O19Sr7W4 (space group No. 12)
functional: r2SCAN
remark: has imaginary modes; without LO-TO splitting
highest optical phonon frequency at Γ: 887 cm^-1